Computed values

scandium trialuminide (Al₃Sc) (Pm3̄m, #221), freestanding (100) thin film (t = 1.02 nm), 5-atomic-layer slab, Al termination on both surfaces, ordered F overlayer adsorbed on the upper one at a coverage of 6 atoms/nm², 300 K, current ∥ [010]
functional: PBEsol on rescaled r²SCAN geometries
remark: not checked against measurements
ballistic conductance per width (Fermi level shifted by -0.2 eV): 6.31 G₀/nm
ballistic conductance per width (Fermi level shifted by -0.1 eV): 5.71 G₀/nm
ballistic conductance per width (Fermi level shifted by +0.1 eV): 5.00 G₀/nm
ballistic conductance per width (Fermi level shifted by +0.2 eV): 5.82 G₀/nm

Os (P63/mmc), free-standing 1.78 nm thick (11-20) film, 13 atomic layers, 300 K, current along [0001]
functional: RPBE on rescaled r²SCAN geometries
remark: not checked against measurements; the relaxation wasn't fully converged; functionals differ widely on its moments
ballistic conductance per width (Fermi level shifted by -0.2 eV): 21.7 G₀/nm
ballistic conductance per width (Fermi level shifted by -0.1 eV): 22.1 G₀/nm
ballistic conductance per width (Fermi level shifted by +0.1 eV): 23.3 G₀/nm
ballistic conductance per width (Fermi level shifted by +0.2 eV): 21.2 G₀/nm

iridium (Ir) (Fm3̄m, #225), freestanding (111) thin film (t = 1.11 nm), slab of 5 atomic layers, ordered O adlayer (7.8 atoms/nm²) on the top surface, 300 K, transport along [12̄1]
functional: RPBE on rescaled r²SCAN geometries
remark: not checked against measurements
ballistic conductance per width: 21.6 G₀/nm
ballistic conductance per cross-sectional area: 1.49 ×10¹⁵ S/m²
ratio to the bulk's ballistic conductance per area: 0.756
ratio to the bulk's conductivity (at the same constant relaxation time): 0.536
ratio to the clean film's ballistic conductance (along the same crystal direction): 0.864

cobalt disilicide (CoSi₂) (Fm3̄m, #225), freestanding (100) thin film (t = 3.1 nm), 23 atomic planes, both outermost planes Si, [001] transport at 300 K
functional: PBEsol on rescaled r²SCAN geometries
remark: not checked against measurements
ballistic conductance per width: 31.7 G₀/nm
ballistic conductance per cross-sectional area: 0.793 ×10¹⁵ S/m²
ratio to the bulk's ballistic conductance per area: 0.984
ratio to the bulk's conductivity (at the same constant relaxation time): 0.872

copper (Cu) (Fm3̄m, #225), freestanding (100) thin film (t = 0.72 nm), slab of 4 atomic layers, ordered O adlayer (7.8 atoms/nm²) on the top surface, 300 K, transport along [011]
functional: DFT (r2SCAN)
remark: not checked against measurements
ballistic conductance per width: 7.54 G₀/nm
ballistic conductance per cross-sectional area: 0.817 ×10¹⁵ S/m²
ratio to the bulk's ballistic conductance per area: 0.695
ratio to the bulk's conductivity (at the same constant relaxation time): 0.546
ratio to the clean film's ballistic conductance (along the same crystal direction): 0.665

nickel monosilicide (NiSi) (Pnma, #62), freestanding (010) thin film (t = 1.17 nm), slab of 7 atomic layers, ordered H adlayer (3.5 atoms/nm²) on the top surface, 300 K, transport along [100]
functional: PBEsol on rescaled r²SCAN geometries
remark: not checked against measurements
ballistic conductance per width: 7.54 G₀/nm
ballistic conductance per cross-sectional area: 0.502 ×10¹⁵ S/m²
ratio to the bulk's ballistic conductance per area: 0.767
ratio to the bulk's conductivity (at the same constant relaxation time): 0.490
ratio to the clean film's ballistic conductance (along the same crystal direction): 0.836

Mo (Im-3m), free-standing 1.1 nm thick (100) film, 7 atomic layers, with 10.1 Cl atoms/nm² adsorbed in an ordered layer on the top face, 300 K, current along [001]
functional: RPBE on rescaled r²SCAN geometries
remark: not checked against measurements; the adsorbed atoms are so close that they probably repel and overlap
ballistic conductance per width: 12.5 G₀/nm
ballistic conductance per cross-sectional area: 0.871 ×10¹⁵ S/m²
ratio to the bulk's ballistic conductance per area: 0.699
ratio to the bulk's conductivity (at the same constant relaxation time): 0.394

rhodium (Rh) (Fm3̄m, #225), freestanding (111) thin film (t = 1.76 nm), thickness 8 ML, temperature 300 K, current direction [101̄]
functional: DFT (r2SCAN)
remark: not checked against measurements; the relaxation wasn't fully converged; magnetic here, unlike the bulk, perhaps spuriously; its moments are unsure; functionals differ widely on its moments
ballistic conductance per width: 41.0 G₀/nm
ballistic conductance per cross-sectional area: 1.81 ×10¹⁵ S/m²
ratio to the bulk's ballistic conductance per area: 0.782
ratio to the bulk's conductivity (at the same constant relaxation time): 0.638
share of the ballistic conductance in the majority spin channel: 50 %